Within MACE-MPA-0 (machine-learned potential), Pt7Co6Fe (P4/mmm) is found to have an incompressibility of 233 GPa.
AuLiS (P6_3/mmc) was studied in DFT (PBEsol) (remark: doubtful), where its density ρ equals 7.461 g cm⁻³.
Nb4TaC5 (R-3m) (+1.5% (0001) biaxial strain) was studied in PET-OMAD-S (machine-learned potential), where its mean atomic volume equals 11.2 Å³/atom.
TiZrPb2O6 (Amm2) was studied in DFT (PBEsol), where its formation energy per atom equals -2.48 eV/atom.